Simulation summary

r2SCAN+rVV10 run on SiF4 on Si(110) whose top Si atoms each carry one H, adsorbed without dissociation, 0.80/nm² finished: shortest nonbonded distance from adsorbate Si to surface H = 2.89 Å, largest change in Si-F bond length on adsorption = 0.002 Å